Task: estimate the r2SCAN+rVV10 result for the (100) face of SnBrCl in Pnma (outermost layer Cl, subsurface Sn, from the bulk band edges).
Answer: electron affinity 3.28 eV

Q: What does HSE06 give for the (0001) face of RbPbIO₆ in P6₃22 (outermost layer half a layer of Rb, subsurface 3 O, from the bulk band edges)?
A: The electron affinity is 3.11 eV.